hybrid DFT (HSE06) run on alpha-aluminum(III) oxide, N–Hf defect pair (N_O–Hf_Al), ground-state structure at each charge state q (remark: the supercell may bias an open shell's anisotropy; not checked against measurements) finished: lowest principal value of the elastic dipole (positive if it expands the crystal) (charge +1, Fermi level at the valence band top) = 15.9 eV, middle principal value of the elastic dipole (positive if it expands the crystal) (charge +1, Fermi level at the valence band top) = 19.2 eV, highest principal value of the elastic dipole (positive if it expands the crystal) (charge +1, Fermi level at the valence band top) = 24.0 eV
r2SCAN-D4//ωB97X-D3(BJ) run on gas-phase abstraction Pt(CH3)2(cod) + O → Pt(CH2)(CH3)(cod) + OH, cod: 1,5-cyclooctadiene (remark: the same calculation in ωB97M-V missed its lab check on transition metals' reaction enthalpies) finished: reaction enthalpy at 298 K = -51.1 kJ/mol